Computed values

Sr₂PtAl (space group R3m); MS-PBEl; theoretical E_g: 0.00 eV
RbK₂Cu₃P₂ (space group R3̄m), uniaxial strain ε = +0.75% along [112̄0]; PBE0; theoretical E_g: 2.81 eV
Rb₄HfS₄ (space group I4̄2m), pressure: 1 GPa; DFT-LDA; theoretical E_g: 2.37 eV
Ce3Te4 (space group I-43d); DFT-LDA; theoretical E_g: 0.00 eV
Ti₃Au₃Zn₃Al₂Ga (space group P1̄), P1̄ site ordering, fraction of unlike pairs = 56%; r2SCAN meta-GGA; theoretical E_g: 0.00 eV
CaFe₂B₂ (space group I4/mmm), pressure: 2 GPa; r2SCAN meta-GGA; theoretical E_g: 0.00 eV
Pb₃WO₆ (space group Fm3̄m); HSE06@PBE; theoretical E_g: 1.16 eV
RbSnTe₂ (space group I4/mcm), keeping the KSnTe₂ lattice; optB86b-vdW; theoretical E_g: 0.00 eV
Au2AgCu2Zn2 (space group C2/m); BEEF-vdW; theoretical E_g: 0.00 eV
Ta2MoWSi2C6 (space group Cm); HISS; theoretical E_g: 0.00 eV
TiRhCoTl (space group F-43m); r2SCAN+SOC; theoretical E_g: 0.00 eV
BeZnPb₂As₄ (space group Ama2); HSE06 hybrid DFT; theoretical E_g: 0.00 eV